First-principles data

Formula; Symmetry; Method; Remark; Result
trigonal InGaNAs; P3m1, no. 156; SevenNet-0 (machine-learned potential); -; "elastic constant C44 20.38 GPa; Poisson's ratio (Hill average) 0.339; Vickers hardness (empirical estimate) 3.546 GPa; longitudinal speed of sound in a polycrystal 4.116 km/s; transverse speed of sound in a polycrystal 2.032 km/s; elastic Debye temperature 250.4 K"
tetragonal Hf2Ga5; P4/mbm, no. 127; MACE-MPA-0 (machine-learned potential); -; "elastic constant C44 58.66 GPa; Poisson's ratio (Hill average) 0.261; longitudinal speed of sound in a polycrystal 3.842 km/s; transverse speed of sound in a polycrystal 2.184 km/s; elastic Debye temperature 271.8 K"
tetragonal Ag8Al; I4/mmm, no. 139; PET-OMAD-S (machine-learned potential); -; "elastic constant C44 50.60 GPa; Poisson's ratio (Hill average) 0.348; longitudinal speed of sound in a polycrystal 4.065 km/s; transverse speed of sound in a polycrystal 1.960 km/s; elastic Debye temperature 258.0 K"
tetragonal V3W5; P4/mmm, no. 123; MACE-MPA-0 (machine-learned potential); -; "elastic constant C44 76.98 GPa; Poisson's ratio (Hill average) 0.356; longitudinal speed of sound in a polycrystal 5.463 km/s; transverse speed of sound in a polycrystal 2.580 km/s; elastic Debye temperature 349.4 K"
tetragonal Au3Cu2; I4/mmm, no. 139; MACE-MPA-0 (machine-learned potential); -; "elastic constant C44 47.60 GPa; Poisson's ratio (Hill average) 0.398; longitudinal speed of sound in a polycrystal 3.348 km/s; transverse speed of sound in a polycrystal 1.378 km/s; elastic Debye temperature 185.3 K"
tetragonal In4GaAs5; I-4m2, no. 119; DFT-PBEsol; -; "elastic constant C44 37.35 GPa; Poisson's ratio (Hill average) 0.288; Vickers hardness (empirical estimate) 4.293 GPa; longitudinal speed of sound in a polycrystal 4.150 km/s; transverse speed of sound in a polycrystal 2.264 km/s; elastic Debye temperature 250.4 K"
rhombohedral NaCa3Ta4N8; R-3m, no. 166; PET-MAD-S 1.6 (machine-learned potential); -; "elastic constant C44 118.2 GPa; highest zone-centre vibration of the computed cell 663.0 cm⁻¹; energy of mixing from CaTaN2 and NaTaN2 in the R-3m structure -8.492 meV/atom; Poisson's ratio (Hill average) 0.224; longitudinal speed of sound in a polycrystal 6.646 km/s; transverse speed of sound in a polycrystal 3.962 km/s"
tetragonal Ag2GaAlO4; I-4, no. 82; MACE-MPA-0 (machine-learned potential); doubtful: the cell is unstable against strain in DFT; "elastic constant C44 18.48 GPa; Poisson's ratio (Hill average) 0.414; longitudinal speed of sound in a polycrystal 4.532 km/s; transverse speed of sound in a polycrystal 1.732 km/s; elastic Debye temperature 244.4 K"
Mn2ZnC; R3m; MACE-MPA-0 (machine-learned potential); -; "elastic constant C44 80.42 GPa; Poisson's ratio (Hill average) 0.228; longitudinal speed of sound in a polycrystal 5.542 km/s; transverse speed of sound in a polycrystal 3.291 km/s; elastic Debye temperature 488.4 K"
MgCd4O5; I-4; SevenNet-l3i5 (machine-learned potential); -; "elastic constant C44 38.67 GPa; Poisson's ratio (Hill average) 0.391; longitudinal speed of sound in a polycrystal 4.795 km/s; transverse speed of sound in a polycrystal 2.028 km/s; elastic Debye temperature 270.7 K"
SrAl2Ge2O8; P-3; MACE-MPA-0 (machine-learned potential); -; "elastic constant C44 26.68 GPa; Poisson's ratio (Hill average) 0.313; longitudinal speed of sound in a polycrystal 5.995 km/s; transverse speed of sound in a polycrystal 3.127 km/s; elastic Debye temperature 421.2 K"
delafossite CuInO2; R-3m, no. 166; DFT-PBEsol; -; "elastic constant C44 17.99 GPa; Poisson's ratio (Hill average) 0.374; longitudinal speed of sound in a polycrystal 5.362 km/s; transverse speed of sound in a polycrystal 2.405 km/s; elastic Debye temperature 338.1 K"
Ag8Ga; I4/mmm; SevenNet-l3i5 (machine-learned potential); -; "elastic constant C44 19.80 GPa; Poisson's ratio (Hill average) 0.413; longitudinal speed of sound in a polycrystal 3.329 km/s; transverse speed of sound in a polycrystal 1.281 km/s; elastic Debye temperature 165.5 K"
rhombohedral GaAl3P3Sb; R3m, no. 160; GFN1-xTB (tight binding); -; "elastic constant C44 25.73 GPa; Poisson's ratio (Hill average) 0.315; Vickers hardness (empirical estimate) 4.523 GPa"
tetragonal MnTe4; P4/mcc, no. 124; DFT-r2SCAN; "not the ground state; doubtful: it relaxed to a cell whose proportions differ from the given one's by over 8%"; "elastic constant C44 -1.56 GPa; highest zone-centre vibration of the computed cell 157.4 cm⁻¹; largest spin moment on one atom 4.386 μB"
MoMn2Al; P4/mmm; PET-OMat-S (machine-learned potential); -; "elastic constant C44 84.67 GPa; Poisson's ratio (Hill average) 0.298; longitudinal speed of sound in a polycrystal 6.627 km/s; transverse speed of sound in a polycrystal 3.556 km/s; elastic Debye temperature 504.9 K"
CsAgSnCl6; P312; MACE-MPA-0 (machine-learned potential); -; "elastic constant C44 4.08 GPa; Poisson's ratio (Hill average) 0.358; longitudinal speed of sound in a polycrystal 2.207 km/s; transverse speed of sound in a polycrystal 1.039 km/s; elastic Debye temperature 104.9 K"
tetragonal Pt4Ag5; I4/mmm, no. 139; EAM (force field); -; "elastic constant C44 69.61 GPa; highest zone-centre vibration of the computed cell 182.0 cm⁻¹; Poisson's ratio (Hill average) 0.364; longitudinal speed of sound in a polycrystal 3.697 km/s; transverse speed of sound in a polycrystal 1.710 km/s; elastic Debye temperature 229.5 K"
tetragonal In2SiS; P-4m2, no. 115; PBE0+SOC; -; "elastic constant C44 35.60 GPa; Poisson's ratio (Hill average) 0.286; longitudinal speed of sound in a polycrystal 4.567 km/s; transverse speed of sound in a polycrystal 2.499 km/s; elastic Debye temperature 276.2 K"
tetragonal LaCu2O4; I4_1/a, no. 88; MACE-MPA-0 (machine-learned potential); -; "elastic constant C44 46.78 GPa; Poisson's ratio (Hill average) 0.350; longitudinal speed of sound in a polycrystal 5.547 km/s; transverse speed of sound in a polycrystal 2.664 km/s; elastic Debye temperature 386.4 K"
tetragonal Cu2SeTe; I-42d, no. 122; PET-MAD-S 1.6 (machine-learned potential); -; "elastic constant C44 16.97 GPa; highest zone-centre vibration of the computed cell 234.1 cm⁻¹; Poisson's ratio (Hill average) 0.415; longitudinal speed of sound in a polycrystal 3.800 km/s; transverse speed of sound in a polycrystal 1.446 km/s; elastic Debye temperature 173.3 K"
tetragonal Zn2SnGeP4; I-4, no. 82; DFT-PBEsol; -; "elastic constant C44 58.68 GPa; Poisson's ratio (Hill average) 0.258; longitudinal speed of sound in a polycrystal 5.605 km/s; transverse speed of sound in a polycrystal 3.199 km/s; elastic Debye temperature 383.6 K"
tetragonal Nb5S2; I4/mmm, no. 139; MACE-MPA-0 (machine-learned potential); -; "elastic constant C44 31.95 GPa; Poisson's ratio (Hill average) 0.288"
tetragonal TaCu2Al; P4mm, no. 99; SevenNet-l3i5 (machine-learned potential); -; "elastic constant C44 77.93 GPa; Poisson's ratio (Hill average) 0.385; longitudinal speed of sound in a polycrystal 4.529 km/s; transverse speed of sound in a polycrystal 1.958 km/s; elastic Debye temperature 270.2 K"